Simulation summary

1. L12 NbRh3, (311)-oriented surface, slab thickness = 4.6 Å: r2SCAN+rVV10 surface energy 3.1 J/m2
2. Ti6RhCu (space group I4/mmm), (100) surface, 4.3 Å film: LDA density of states within about 0.2 eV of the Fermi level 1.462 states/eV per atom
3. SrCa5O6 (space group C2/m): rigid-ion Morse (force field) shear modulus (Hill average) 60.35 GPa, Young's modulus (Hill average) 153.0 GPa, Poisson's ratio (Hill average) 0.268, longitudinal speed of sound in a polycrystal 7.117 km/s, transverse speed of sound in a polycrystal 4.007 km/s, elastic Debye temperature 548.9 K
4. Na2BSO4F3 (space group P-1), N_{O} defect (site 2 of 4), 6.25% N doping: HSE06 theoretical widest gap near the Fermi level 3.702 eV, theoretical gap between filled and empty levels 3.133 eV, net spin moment of the cell 1 μB, largest spin moment on one atom 0.526 μB
5. intermetallic Ir5InGa4 (space group P4/mmm): BEEF-vdW (remark: doubtful: it includes the strain energy of another functional's geometry) formation energy -0.3 eV/atom
6. V2O3 (vanadium oxide) (space group C2/m): HSEsol theoretical band gap 0.0 eV; vs measured: V2O3 (phase not stated): band gap 0.6 eV (approximate, insulating phase below about 150 K)
7. Sc8As3PSe4 (space group R-3m), S_{Se} defect (site 1 of 2), 1-in-8 replacement: LDA density of states within about 0.4 eV of the Fermi level 0.421 states/eV per atom
8. intermetallic Y6Rh5Ga (space group Immm), (001)-oriented surface, slab thickness = 14.5 Å: HSE06 theoretical band gap 0.0 eV
9. CdZn5SSe5 (space group Cm), Vac_{Zn}^{0} defect (site 4 of 5), pure-element reservoirs, 36-atom supercell: SG4 formation energy 3.2 eV
10. C15 ZrMo2: HSE06 density of states within about 0.4 eV of the Fermi level 0.403 states/eV per atom
11. CsCuCdSe2 (cesium copper cadmium selenide) (space group Cmme): r²SCAN mean electron effective mass 0.29 m_e
12. intermetallic Pt3Cu16Au2Zn3 (space group P1), closely spaced impurity pair: r2SCAN+SOC density of states within about 0.4 eV of the Fermi level 0.337 states/eV per atom